Computed values

Hf2NiAu3 (space group P4mm, #99) was studied in r²SCAN, where its unscreened Drude plasma energy equals 3.47 eV, its lowest principal unscreened plasma frequency equals 1.24 eV, its lowest-energy plasmon equals 11.76 eV, its solar-weighted absorptance of an optically thick sample equals 52 %, its daylight transmittance of a 10 nm film equals 22 % and its width of the energy range where the principal components of Re ε differ in sign equals 0.29 eV.

TaNb (space group Cmmm, #65) was studied in r²SCAN, where its real permittivity ε′ at 633 nm equals -2.6 and its imaginary dielectric function ε2(633 nm) equals 11.

Ba4NiOs2O12 (space group R-3m) was studied in r2SCAN+U, where its local magnetic moment on Ni equals 1.74 Bohr magnetons and its local magnetic moment on Os equals 0.43 Bohr magnetons.

Within r²SCAN, MgZnGa4 (space group P-1, #2) is found to have a ħω_p of 4.90 eV, a r.m.s. Fermi speed of 8.22 ×10⁵ m/s, an electrical resistivity times electron MFP of 18.1 ×10⁻¹⁶ Ω m², a lowest plasma frequency ωp of 4.14 eV, a maximum Drude plasma frequency of 5.65 eV and a product of resistivity and electron mean free path along the most favourable axis of 14.4 ×10⁻¹⁶ Ω m².

Within r²SCAN, CeFeRhSi2 (space group I-4m2, #119) is found to have a Ce 5d orbital occupancy per atom of 2.4, a normalized first moment of the occupied Ce 5d projected density of states about EF of -2.79 eV, a Ce 4f orbital occupancy per atom of 1.1, a normalized first moment of the occupied Ce 4f projected density of states about EF of -0.49 eV, a Fe 3d orbital occupancy per atom of 6.9 and a normalized first moment of the occupied Fe 3d projected density of states about EF of -1.80 eV.

Within r²SCAN, Tl3LaO6 (space group P2_1/m, #11) is found to have a lanthanum electric field gradient (Vzz) of 6.03 ×10²¹ V/m², a quadrupole asymmetry parameter for lanthanum of 0.30, a La quadrupolar coupling magnitude of 30.1 MHz and a highest zero-field quadrupole resonance frequency of the La nuclei of 6.38 MHz.

Ge3SeS2 (space group P21/m) was studied in r2SCAN+rVV10, where its Pugh ratio (K/G) equals 1.46, its longitudinal sound velocity equals 3.55 km/s, its transverse wave speed cT equals 2.13 km/s, its vm equals 2.35 km/s, its Debye temp. equals 251 K and its glass limit of κ_lat equals 0.56 W/m·K.

MgFe4(PO4)4 (space group P-1, #2) was studied in r2SCAN+U, where its C24 equals 13.5 GPa, its C25 equals -4.4 GPa, its C26 equals -8.8 GPa, its C34 equals 8.9 GPa, its C35 equals -17.7 GPa and its C36 equals -1.2 GPa.

Within r2SCAN+rVV10, Cs2Te5 (space group Cmcm, #63) is found to have an electron DOS mass mde of 0.99 m0, a CB effective density of states at 300 K of 2.5e+19 cm⁻³, an energy of the next conduction band above the lowest one of 0.32 eV, a mh* of 0.47 m0, an effective hole mass for density of states calculations of 0.55 m0 and a VB effective density of states at 300 K of 1e+19 cm⁻³.

Cs3Sr2CaF9 (space group P-3m1, #164) was studied in r²SCAN, where its E(VB) − E(VB−1) equals 0.00 eV.

CuAu3F9 (space group C222_1, #20) was studied in r²SCAN, where its minimum Cu–F interatomic distance equals 1.88 angstrom and its minimum Au–F interatomic distance equals 1.92 angstrom.

C10H15ClN4O2S (space group P-1, #2) was studied in r2SCAN+rVV10, where its hole mass mh at 10 degrees from [1−10] equals 17 m0.

Within r2SCAN+U, BaV13O18 (space group P1, #1) is found to have a Ba 5p orbital occupancy per atom of 5.9, a mean energy of the filled barium 5p states measured from the valence band edge of -13.32 eV, a V 3d orbital occupancy per atom of 3.3, a mean energy of the filled vanadium 3d states measured from the valence band edge of -2.44 eV, an O 2p orbital occupancy per atom of 5.1 and a mean energy of the filled oxygen 2p states measured from the valence band edge of -5.23 eV.

CuPO3 (space group Pbcm) was studied in r2SCAN+rVV10, where its Cu 3d orbital occupancy per atom equals 9.7, its mean energy of the filled copper 3d states measured from the valence band edge equals -1.21 eV, its P 3p orbital occupancy per atom equals 1.0, its mean energy of the filled phosphorus 3p states measured from the valence band edge equals -8.23 eV, its O 2p orbital occupancy per atom equals 4.8 and its mean energy of the filled oxygen 2p states measured from the valence band edge equals -5.95 eV.

Within r2SCAN+rVV10, Fr2PBr5 (space group I4mm, #107) is found to have a cell volume per atom of 39.0 Å3/atom.

Within r2SCAN+U, Ce6PaO12 (space group R-3, #148) is found to have a ħω_p of 0.20 eV, a r.m.s. Fermi speed of 0.13 ×10⁵ m/s, an electrical resistivity times electron MFP of 182 ×10⁻¹⁶ Ω m², a lowest plasma frequency ωp of 0.18 eV, a maximum Drude plasma frequency of 0.23 eV and a product of resistivity and electron mean free path along the most favourable axis of 148 ×10⁻¹⁶ Ω m².